DFT results

PBEsol on HSE06 geometries predicts that a Co-for-Mg substitution (CoMg) in MgO (charge 0, spin 3/2, about D2h symmetry, nucleus: Co with 6 O at 2.12 to 2.13 Å, part of the defect and with the most spin) (remark: transition-metal guests' couplings missed their lab check; a mean over unlike nuclei or directions; another electronic state than HSE06's; the orbital term is left out, and may be large) has an isotropic ⁵⁹Co hyperfine coupling a of -140 MHz and an axial ⁵⁹Co hyperfine coupling b (A∥ = a + 2b) of -20.2 MHz.

r2SCAN on HSE06 geometries gives a Co-for-Si substitution (CoSi) in sinoite (Si2N2O) (charge -1, spin 2, about C1 symmetry, nucleus: Co with 1 O at 1.79 Å and 3 N at 1.88 Å, part of the defect and with the most spin) (remark: transition-metal guests' couplings missed their lab check; the orbital term is left out, and may be large; in a test radical the isotropic part was over 25% off the all-electron value) an isotropic ⁵⁹Co hyperfine coupling a of -114 MHz and an axial ⁵⁹Co hyperfine coupling b (A∥ = a + 2b) of 35.3 MHz.